Simulation summary

Crystal, Space group, System, Method, Remark, Result
zinc-blende AlP, -, +2% [110] uniaxial strain, rSCAN, -, mean atomic volume 20.7 Å³ per atom
SrMg2As2, C2/m, -, PET-OMAD-S (machine-learned potential), -, Debye temperature derived from elastic moduli 342.0 K
CdZn3Se3Te, R3m, -, HSE06, -, theoretical Eg^dir 1.891 eV
RbBe2F5, C2, strained +2.25% in shear between [001] and [010], HSE06, -, theoretical energy gap 9.31 eV
MgHg2Zn2S5, R3m, -, r2SCAN, without LO-TO splitting, top zone-centre optical mode 382 cm⁻¹
Heusler TiNi2In, -, -, optB88-vdW, -, DOS within ~0.2 eV of EF 0.908 states/eV per atom; average vF 2.765 10⁵ m/s
ZnCd3O8, R-3, -, HSE06, -, theoretical energy gap 3.39 eV
NaLiCoSnO4, P2/m, -, MACE-MPA-0 (machine-learned potential), -, bulk elastic modulus 90 GPa